Calculated properties

According to G0W0 from r2SCAN + r2SCAN+rVV10 relaxation energies, a H interstitial (H(i)) in zinc-blende CdTe (remark: spin-orbit coupling matters here, and is left out; not converged with the cell's size; not checked against measurements) has a trap level E_t − E_v (+1/-1) of 1.32 eV.
According to rev-vdW-DF2, the Cl adatom on free-standing monolayer GeSe (puckered) (remark: a carrier spreads over the cell; one charge is never the lowest in HSE06 (negative U); its spin or shape changed in this method; such values missed their lab check) has a trap level E_t − E_v (+1/0) of -0.34 eV, a donor ionization energy (+1/0) of 1.53 eV, a defect level ε(+1/0) with respect to the vacuum level of -5.06 eV, an acceptor ionization energy (0/-1) of 0.34 eV, a trap depth E_c − E_t (0/-1) of 0.85 eV and a defect level ε(0/-1) with respect to the vacuum level of -4.37 eV.